First-principles data

## amorphous InGaZnO4 (cooled at 3 K/ps), O atom (bonded to 3 Ga; 3.00 Å from the defect) at an O vacancy holding one H (charge +1; as H on metal; the missing O was bonded to 2 In, 1 Ga and 1 Zn; nearest metals In at 2.1 Å, Zn at 2.2 Å, Ga at 2.2 Å, In at 2.8 Å and Ga at 3.3 Å)
r²SCAN results
remark: not checked against measurements; a learned potential made the glass; includes a lasting rearrangement of the glass; without the cell's charged background, about 0.2 eV higher per unit of positive charge; with the core hole its sign may differ
O 1s XPS binding energy shift (initial-state approximation) referenced to the mean of all O sites in the defect-free film: 0.41 eV
initial-state contribution to the O 1s binding energy shift, referenced to the same atom with no defect present: 0.28 eV